DFT results

[rVV10] CSe2 (Pbcn, no. 60), under 6 GPa: electron effective mass = 0.56 m_0
[mBJ] MgBaAsO4F (C2/c, no. 15): electron effective mass = 0.61 m_0
[mTASK] C2H6Zn (P21/c, no. 14), under 2 GPa: electron effective mass = 0.95 m_0
[DFT-r2SCAN] Ga2Sc3Al2N7 (I4mm, no. 107): electron effective mass = 0.26 m_0
[mTASK] CuNCO (P21/m, no. 11): electron effective mass = 1.83 m_0
[r2SCAN+D3(BJ)] C14H10As4 (P-1, no. 2): electron effective mass = 0.57 m_0
[N12] In3Al2P3As2 (R3m), -2.4% biaxial strain in the (0001) plane: electron effective mass = 0.09 m_0
[DFT-r2SCAN] Cu2HPSe4 (P1, no. 1), in the Cu2HPS4 lattice: electron effective mass = 0.68 m_0